Calculations on an isolated Ti adatom on monolayer WS$_2$ under 3% biaxial tensile strain with r2SCAN+rVV10 yield a shortest adatom–S bond length at the global-minimum site of 2.37 Å, a vertical distance above the outermost atom of the clean surface, at the minimum-energy site of 1.43 Å, a Bader partial charge at the energetically preferred site of 1.15 e and an absolute value of the Hirshfeld-projected spin moment on the adatom, most stable site of 2.19 μB.